Compound & Symmetry & Method & Result \\
\hline
CuScO3 & R3c & r2SCAN & bulk modulus 176 GPa \\
Sc2GaO4 & C2/m & r2SCAN & energy of formation -3.13 eV per atom \\